Task: estimate the optPBE-vdW result for TaSe2 (space group P-6m2).
Answer: electronic DOS in a window of about ±0.4 eV centered on the Fermi energy 0.676 states/eV per atom

Task: estimate the DFT-r2SCAN result for Ba3LaTe4 (space group Cmmm, No. 65).
Answer: electronic DOS in a window of about ±0.4 eV centered on the Fermi energy 0.414 states/eV per atom